compound  space group  system  theory  remark  result
Ru thermal ALD on the Ru(10-11) surface with sequential Ru(Me-amd)2(CO)$_{2}$, O$_{3}$ and H$_{2}$ pulses  -  doses: 10 Pa for 2 s then 100 Pa for 10 s then 100 Pa for 10 s, with 5 s purges, Me-amd: N,N'-dimethylacetamidinate  a mean-field microkinetic model on rev-vdW-DF2 (worse than guessing on published processes)  this model missed its lab check; the precursor already loosens a ligand as it lands; the model has no sink for the precursor's carbon, so any that stays limits growth; no sign that the precursor is stable; saturation is unsure, as dense layers rebuild the surface; the precursor may go on decomposing, so the real window may end far lower; the film may be impure  upper edge of the ALD window within the scanned range of 50 to 400 °C 400 °C
clean Ge(001)-(2×1)  -  reaction P(SiH3)3(g) → P(SiH3)2* + SiH3* (dissociative adsorption; the two halves go to facing atoms of two dimer rows) at whichever two nearby dimer atoms give the lowest path (bare Ge and bare Ge), 2.56 nm² supercell  HSE06-D3(BJ)//r²SCAN+rVV10  r2SCAN+rVV10 missed its lab check on barriers  ΔE‡ (from the adsorbed state) 0.27 eV; apparent barrier referenced to separated reactants -1.52 eV; ΔE‡_rev 0.31 eV
the aqueous cleavage of the Si-O bond of Si(OH)3-OB(OH)2 (a cluster model of borosilicate glass) by two HF  -  3 further explicit waters, etchant at 1 mol/L, its parts already together, associative path  LC-ωPBE-D3(BJ)/SMD//B3LYP-D4  this method missed its lab check; the change with temperature is unreliable  log10 of the Eyring rate constant per bond (s⁻¹) at 80 °C and 1 M preassociated etchant 2.3
a-Ga-Zn-O (cation ratio Ga:Zn = 1:1)  -  Zn atom (bonded to 4 O at 1.94 to 2.11 Å), non-defective cell, melt-quench realization 6  r2SCAN meta-GGA  such values missed their lab check; a learned potential made the glass; the sign means little, as η is near 1  ⁶⁷Zn quadrupole coupling constant (C_Q) -20.8 MHz; quadrupolar asymmetry parameter η$_{Q}$ 0.91
amorphous In-Ga-Zn-O (In:Ga:Zn = 2:3:1)  -  O atom (of a hydroxyl; neighbours In at 2.18 Å (which has 6 O), In at 2.35 Å (6 O), In at 2.36 Å (6 O); H at 0.974 Å; 0.97 Å from the defect) at interstitial H (charge +1; as a hydroxyl; nearest metals In at 2.7 Å, In at 2.8 Å, In at 2.9 Å, In at 2.9 Å and In at 3.0 Å), broadened by 1 eV, energy scale aligned to the experimental peak of ZnO  LAK with a full core hole on r²SCAN geometries  not checked against measurements; a learned potential made the glass  O K-edge XANES peak height (absolute cross section, peak 1 of 4) 1.33 Mb; O K-edge XAS peak cross-section (peak 2 of 4) 0.98 Mb; σ$_{peak}$ (O K-edge XAS, peak 3 of 4) 0.45 Mb; absolute height of the 4th of 4 oxygen K-edge XAS peaks 0.44 Mb
CuZn  Pm-3m  cleavage on the (111) plane, with a stepped cut in a cell of 4.13 × 7.15 Å  r²SCAN+rVV10 on r²SCAN geometries  not checked against measurements; may depend on the slab's thickness  relaxed work of separation W$_{sep}$ for the lowest-energy structure found with r2SCAN (both surfaces combined) 3.64 J m⁻²
a-Ga-Zn-O (cation ratio Ga:Zn = 2:1)  -  Zn atom (bonded to 5 O; to 4 O without the defect; 3.64 Å from the defect) at an O vacancy (charge 0; the missing O was bonded to 2 Ga and 1 Zn; nearest metals Zn at 1.3 Å, Ga at 1.6 Å, Ga at 2.8 Å, Ga at 3.2 Å and Ga at 3.5 Å)  r2SCAN meta-GGA  such values missed their lab check; a learned potential made the glass; includes a lasting rearrangement of the glass  ⁶⁷Zn quadrupole coupling constant (C_Q) 20.3 MHz; quadrupolar asymmetry parameter η$_{Q}$ 0.15
Al$_{2}$O$_{3}$ film on the Al$_{0.25}$Ga$_{0.75}$N(0001) substrate  -  N atom (bonded to 2 Ga at 1.87 to 1.98 Å and 2 Al at 1.92 to 1.94 Å; 3.3 Å from the defect's centre; 4.1 Å into the Al0.25Ga0.75N from the interface at the Ga face (0001) of Al0.25Ga0.75N) at an N vacancy (charge +3; 4.0 Å into the Al0.25Ga0.75N from the interface at the Ga face (0001) of Al0.25Ga0.75N) in a stack  r²SCAN ΔSCF on HSE06 geometries  atoms' shifts narrowly missed their lab check; one small model of the interface; the glass has partly ordered  E$_{B}$(N 1s, with defect) − E$_{B}$(N 1s, same atom without defect) 1.37 eV
a-In-Ga-O (cation ratio In:Ga = 3:1)  -  O atom (bonded to 1 In and 2 Ga; 3.88 Å from the defect) at an O vacancy holding one H (charge +1; as H on metal; the missing O was bonded to 3 In and 1 Ga; nearest metals Ga at 1.8 Å, In at 2.2 Å, In at 2.3 Å, In at 2.8 Å and Ga at 3.4 Å)  LAK on r²SCAN geometries  such values missed their lab check; a learned potential made the glass  ¹⁷O C_Q 4.26 MHz
free-standing (101) slab of polar orthorhombic (Pca21) Hf$_{0.5}$Zr$_{0.5}$O$_{2}$ with 8 cation layers  -  polar c axis, alternating Hf and Zr planes, 1 O adsorbed as peroxide on each surface per 37 Å² cell  PBEsol on r²SCAN+rVV10 geometries  not checked against measurements; includes the effect of the field from its faces' net charge; it may have no barrier to the lower form; only metastable  surface excess energy per unit area relative to the parent crystal and gaseous O$_{2}$ at 0 K, averaged over both sides 1.630 J m⁻²; E$_{rel}$ w.r.t. monoclinic P21/c bulk and O$_{2}$(g) at 0 K 523.2 meV per cation
lone Pd adatom on stepped Zn(0001) at the B step (triangular microfacet)  -  -  transition-state theory on r²SCAN+rVV10  this method missed its lab check on barriers; the adatom is metastable, as it's lower once it enters or rearranges the surface; the prefactor is assumed, and may be tenfold off  rate constant k(25 °C) per path for terrace hops 5.8e+07 s⁻¹; rate constant k(100 °C) per path for terrace hops 4.6e+08 s⁻¹; rate constant k(250 °C) per path for terrace hops 4.9e+09 s⁻¹; rate constant k(400 °C) per path for terrace hops 1.8e+10 s⁻¹
a-InGaZnO (In:Ga:Zn = 1:2:1) with one O atom replaced by Cl  -  on the O site with neighbors Ga (1.84 Å), Ga (1.93 Å), In (2.10 Å) and Zn (2.30 Å) in the pristine host  HISS  a learned potential made the glass; not checked against measurements; one site in one model; includes a lasting rearrangement of the glass  Fermi level, counted upwards from the conduction band minimum, at which the ion takes two electrons and parts into a neutral O vacancy and a distant ion (charge +1) 0.19 eV
wet-etch step in which water, helped by H$_{3}$PO$_{4}$, breaks the Si-O bond of Si(OH)$_{2}$F-OH in aqueous solution  -  3 additional explicit water molecules, 1 M etchant, associative mechanism  ωB97M-V/SMD//B3LYP-D4  this method missed its lab check; in ωB97M-V/SMD it lies below a neighboring minimum, so is no barrier from that side  Gibbs free energy of TS2 (2 H transfers) relative to the separated reactants at 25 °C 47.8 kJ/mol
gas-phase dissociative electron attachment e⁻ + P(OH)(OiPr)2 → P(OiPr)2 + OH⁻  -  -  B2GP-PLYP-D3(BJ)//ωB97X-D3(BJ)  not checked against measurements  thermochemical threshold E$_{th}$(0 K) 2.64 eV
a-Al$_{2}$O$_{3}$ with 7.2 OH/nm²  -  reaction O-H* + SiH3(NiPr2) → O-SiH3* + HNiPr2 (first ligand exchange), 1.11 nm² supercell  HSE06-D3(BJ)//r²SCAN+rVV10  not checked against measurements; one patch of a glass that a learned potential made  E$_{ads}$ before reaction (negative = bound) -0.98 eV; reaction energy ΔE, separated reactants → separated products -0.79 eV; E$_{rxn}$ at the most stable site found (separated products vs. separated reactants) -1.04 eV; reaction energy from separated reactants to adsorbed products, before desorption -1.23 eV; energy needed to release the adsorbed product into the gas phase 0.44 eV
clean AlN(10-10)  -  N atom (in C2H6N; bonded to 2 C, and to Al of the surface) of reacted W(NtBu)2(NMe2)2 (split into C10H24N3W (on Al and N) and C2H6N (on Al)), coverage 0.59 × 10¹⁴ cm⁻²  r²SCAN ΔSCF on r²SCAN+rVV10 geometries  its lab check passed, but had no case like this; other products may be lower  BE(N 1s) relative to E$_{vac}$ of the surface prior to adsorption (single-line experimental calibration) 402.44 eV; XPS chemical shift of N 1s from the substrate component 1.33 eV; initial-state term of ΔE$_{B}$(N 1s) relative to the substrate line 0.71 eV; relaxation contribution to the N 1s chemical shift with respect to the substrate peak 0.62 eV
clean (001) face of ZrO$_{2}$ in the monoclinic phase  -  O atom (in ClMoO2; bonded to Mo, and to Zr of the surface; O-Mo 1.78 Å, O-surface Zr 2.14 Å) of reacted MoO2Cl2 (split into ClMoO2 (on O and Zr) and Cl (on Zr)), coverage 0.93 × 10¹⁴ cm⁻²  r²SCAN ΔSCF on r²SCAN+rVV10 geometries  not checked against measurements; the surface is metastable, as it has a lower form; other products may be lower  chemical shift ΔE$_{b}$ of the oxygen 1s binding energy relative to oxygen bonded to molybdenum in MoO$_{2}$Cl$_{2}$ vapour -1.66 eV; initial-state contribution to the oxygen 1s chemical shift from oxygen bonded to molybdenum in MoO$_{2}$Cl$_{2}$ vapour -0.16 eV; final-state effect on the O 1s core-electron binding energy shift from O bonded to Mo in gaseous MoO$_{2}$Cl$_{2}$ -1.50 eV
AlCpCl2 adsorbed on Al-terminated Ni2Al3(10-11)  -  -  RPBE//rev-vdW-DF2  the same calculation in rev-vdW-DF2 missed its lab check on binding energies  harmonic ΔG$_{ads}$ at 200 °C, 10 Pa -0.19 eV; harmonic ΔG$_{ads}$ at 300 °C, 10 Pa 0.06 eV; harmonic ΔG$_{ads}$ at 400 °C, 10 Pa 0.31 eV
Al on Si's site with added H near the interface of nitrided SiO2 on the polar faces of 4H-SiC  -  5.8 Å into the 4H-SiC from interface 1, the Si face, (0001), of 4H-SiC against nitrided SiO2  HSE06 hybrid DFT  one site in one model; one charge is only metastable; this method missed its lab check  0/-1 CTL referenced to the 4H-SiC VBM 3.49 eV
the reaction SiH2I2* → SiHI2* + H* on Si-terminated TaSi2(10-12) precovered with 17.7 Ta per nm²  -  1.53 nm² cell  rev-vdW-DF2  this method missed its lab check on clean surfaces' barriers; the layer has a lower arrangement that the search missed; the surface itself rearranges; only an estimate, as no saddle converged; a reactant or product has no intact minimum; the clean surface's value is doubtful; it binds differently on the clean surface  change in transition-state energy from the clean surface, with both energies relative to the gas 0.31 eV
Rh  Fm-3m  in tension along [221], other stresses relaxed  r2SCAN meta-GGA  past the first instability in r2SCAN  d$_{min}$(Rh–Rh) at peak stress (neighbor pairs of the unstrained lattice) 2.66 Å; max. Rh-Rh interatomic distance at max. stress (zero-strain neighbor list) 2.96 Å
Ta$_{2}$AlC  P6$_{3}$/mmc  vacancy-assisted Bi migration, Al-site substitutional–vacancy pair, vacancy also on the Al site  optB86b-vdW on r²SCAN geometries  the same calculation in r2SCAN missed its lab check; may not be converged with the cell's size  activation energy of diffusion at a fixed vacancy concentration 0.16 eV
α-cristobalite SiO2(101) with 2.4 OSiMe3 and 2.4 OH per nm²  -  reaction O-H* + ZnEt2 → O-ZnEt* + C2H6 (first ligand exchange), 1.63 nm² cell  transition-state theory on HSE06-D3(BJ)//r²SCAN+rVV10 with a ωB97M-V cluster correction  r2SCAN+rVV10 missed its lab check on barriers  log10 surface reaction rate constant (s⁻¹, from the adsorbed state, 300 °C) 3.9; log10 surface reaction rate constant (s⁻¹, from the adsorbed state, 400 °C) 5.1
the reaction CH3NCH2* → CH3NCH* + H* on Al-terminated D023-ZrAl3(110)  -  -  harmonic transition-state theory on rev-vdW-DF2  this method missed its lab check on barriers  log10 k$_{f}$(200 °C) in s⁻¹ 7.5; log10 k$_{f}$(300 °C) in s⁻¹ 8.5; log10 k$_{f}$(400 °C) in s⁻¹ 9.2; log10 of the reverse rate constant in s⁻¹ at 300 °C, per site at unit coverages 5.3; common logarithm of the reaction probability per molecule striking the surface from the gas at 300 °C 0.0
a-In-Ga-O (cation ratio In:Ga = 2:1)  -  O atom (bonded to 3 In and 1 Ga; 3.37 Å from the defect) at an O vacancy (charge +2; the missing O was bonded to 3 In; nearest metals In at 2.2 Å, In at 2.3 Å, In at 2.5 Å, In at 3.4 Å and In at 3.4 Å)  r2SCAN meta-GGA  not checked against measurements; a learned potential made the glass; without the cell's charged background, about 0.2 eV higher per unit of positive charge; with the core hole its sign may differ  O 1s BE shift (initial state only) vs. mean O BE of the defect-free film 0.02 eV; change in the atom's initial-state O 1s binding energy on introducing the defect 0.03 eV
reaction TiI4(g) + N2H4(g) → TiN(s) + 1/2 N2(g) + 4 HI(g)  -  -  RPBE//rev-vdW-DF2  this method missed its lab check, putting depositions too far uphill  ZPE-uncorrected reaction energy (electronic energies only) 0.93 eV; reaction free energy ΔG(T = 200 °C, p$_{i}$ = 1 bar for each gas) -1.12 eV; reaction free energy ΔG(T = 300 °C, p$_{i}$ = 1 bar for each gas) -1.42 eV; reaction free energy ΔG(T = 400 °C, p$_{i}$ = 1 bar for each gas) -1.73 eV
wurtzite GaN  P63mc  Fe on Ga's site next to interstitial N, net spin 3 μB at charge +1 and 4 μB at charge 0, in a metastable form at charge +1  r²SCAN + one-dimensional multiphonon theory with HSE06 coupling  may be a broken-symmetry spin state; other routes probably dominate; such values missed their lab check badly, and real capture can be far faster  σ$_{n}$ (direct multiphonon, 300 K, q = +1) 1.3e-21 cm²
Y,W co-doped antipolar orthorhombic Pbca Hf$_{0.5}$Zr$_{0.5}$O$_{2}$ with 12.5% Y and 6.25% W on the cation sites  -  0 GPa, Hf$_{13}$Zr$_{13}$Y$_{4}$W$_{2}$O$_{64}$ quasirandom supercell, single configuration  r²SCAN+rVV10  not checked against measurements  shortest pseudocubic lattice parameter 5.043 Å; second-longest pseudocubic lattice parameter 5.093 Å; longest pseudocubic lattice constant 5.259 Å
H-terminated Si$_{0.5}$Ge$_{0.5}$(100)-(2×1) (one H per dimer atom) after addition of 4.9 HF per nm²  -  recoil ejection of H from the surface, 1.22 nm² slab at 0 K, H launched along the outward normal from 0.91 Å below the top atom, 1 bond to substrate Ge  r²SCAN molecular dynamics  not checked against measurements  outward E$_{kin}$ of H after escape (estimate for 3.967 eV recoil) 0.16 eV; outward E$_{kin}$ of H after escape (estimate for 5.087 eV recoil) 1.39 eV
clean NiSi(010) surface (indexed in Pnma with b as the shortest axis)  -  Si atom (bonded to 3 C and N; one of 2 alike) of intact adsorbed SiMe3(NHSiMe3), coverage 0.44 × 10¹⁴ cm⁻²  RPBE ΔSCF on r²SCAN+rVV10 geometries  its lab check passed, but had no case like this; the thin slab distorts; the surface is metastable, as it has a lower form; at best metastable, as a reacted form is lower  Si 2p3/2 core-level binding energy relative to E$_{F}$ (calibrated against one experimental peak) 101.62 eV; XPS chemical shift of Si 2p3/2 from the substrate component 1.94 eV
a shorted capacitor of polar (Pca21) Hf0.5Zr0.5O2 (111) between Ru(0001) electrodes  -  6 cation planes thick, ordered alloy, hcp Ru strained to fit the film, abrupt single-domain model, polarization counted from cubic fluorite, with Mg in place of all the outermost cations and 1 O removed for each outermost cation at its top interface, polarized away from the top interface, planes counted from the interface that the polarization points away from  r²SCAN+rVV10  not checked against measurements  cation ⟨q$_{Bader}$⟩ in cation layer 1 1.71 e; cation ⟨q$_{Bader}$⟩ in cation layer 2 2.66 e; cation ⟨q$_{Bader}$⟩ in cation layer 3 2.68 e; cation ⟨q$_{Bader}$⟩ in cation layer 4 2.68 e; cation ⟨q$_{Bader}$⟩ in cation layer 5 2.68 e; cation ⟨q$_{Bader}$⟩ in cation layer 6 2.54 e
Cl-adsorbed GaAs(110) (θ = 13.3 Cl/nm², initially adsorbate-free surface)  -  reaction HCl(g) → Cl(surface) + 1/2 H2(g), 1.35 nm² supercell  HSE06//r²SCAN+rVV10  r2SCAN+rVV10 missed its lab check on metals; a rebuilt layer, which a real surface needn't reach  average ΔE of reaction over the coverage range from zero to the present coverage -0.46 eV